First-principles data

Calculations on the Hᵢ–C_{O} pair in α-aluminium oxide [R-3c] (charge 0, spin 1/2, about C1 symmetry, nucleus: Al with 5 O at 1.83 to 2.04 Å and 1 C at 2.08 Å, 2.08 Å from the atom with the most spin) with HSE06 yield a ²⁷Al C_Q of -4.65 MHz, an electric field gradient asymmetry parameter of 0.57, an atomic spin population (Voronoi partitioning) of 0.054 electrons, a PAW-sphere s spin population of the atom of 0.009 electrons, a site-projected net spin of p character (PAW sphere) of 0.020 electrons and an atomic d spin population ρ_d (PAW sphere) of 0.012 electrons. With DD-PBE0 on HSE06 geometries, we obtain for the Cᵢ defect in aluminium nitride (charge +3, spin 1/2, about C3v symmetry, nucleus: Al with 3 N at 1.83 to 1.85 Å, 3.86 Å from the atom with the most spin, mean of 3 alike) (remark: this charge is never the stable one; a lower, rearranged state exists) a ²⁷Al C_Q of 26.7 MHz and an atomic spin population (Voronoi partitioning) of 0.007 electrons.